Simulation summary

DFT-r2SCAN predicts that HfSi6CGe6 (Cm, monoclinic) has an average nearest-neighbor distance at the 4-coordinate Hf site of 2.631 angstrom.